Calculated properties

BiF<sub>2</sub>Sr<sub>2</sub> in I4/mmm
functional: hybrid DFT (HSE06)
bulk modulus: 44 GPa

AgCd<sub>6</sub>Pt in Amm2
functional: PET-OMat-S (machine-learned potential)
bulk modulus: 70 GPa

rhombohedral Ca4As2BrI in R-3m
functional: DFT (LDA)
bulk modulus: 39 GPa

CaPb<sub>4</sub>S<sub>5</sub> in Immm
functional: DFT (PBEsol)
bulk modulus: 60 GPa

CaI<sub>6</sub>Th in C2/m
functional: rVV10
bulk modulus: 17 GPa

Ag2HgSe4 in I41/a
functional: DFT (PBEsol)
bulk modulus: 45 GPa

InGa4Al3As8 in R3m
functional: PET-OMat-S (machine-learned potential)
bulk modulus: 60 GPa

Ru<sub>2</sub>TiY in P4/mmm
functional: PET-OMat-S (machine-learned potential)
bulk modulus: 145 GPa

Ag<sub>2</sub>AlEu<sub>2</sub> in Immm
functional: DFT (r2SCAN)
bulk modulus: 49 GPa

In2AlAs2Sb in P3m1
functional: DFT (PBEsol)
bulk modulus: 54 GPa

hexagonal Mn2CSb in P6_3/mmc
functional: SevenNet-0 (machine-learned potential)
remark: doubtful: it relaxed to a cell whose proportions differ from the given one's by over 8%
bulk modulus: 136 GPa

MoRuTi<sub>2</sub> in Fm-3m
functional: vdW-DF-C09
bulk modulus: 219 GPa